{"compound": "rhombohedral NaFeS3", "space_group": "R-3", "system": "+2% biaxial strain in the (0001) plane", "method": "HSE", "V/N [A^3/atom]": 20}
{"compound": "Hf2TaRu", "space_group": "P4/mmm", "method": "r²SCAN", "calculated density [g cm⁻³]": 14.40, "mean nearest-neighbor separation [Å]": 2.841, "a-axis length [Å]": 3.224, "cell length c [Å]": 7.092, "Ta-site bond length averaged over the 8 nearest neighbours [Å]": 2.990}
{"compound": "tetragonal SrMgPdGe2", "space_group": "I-4m2", "system": "+4.5% shear strain between [100] and [001]", "method": "DFT-LDA", "D(E) averaged from about 0.2 eV below to about 0.2 eV above EF [states/eV per atom]": 0.340}
{"compound": "Zn3CdO2S2", "space_group": "C2", "method": "GW (G₀W₀@HSE06)", "calculated Eg [eV]": 2.6}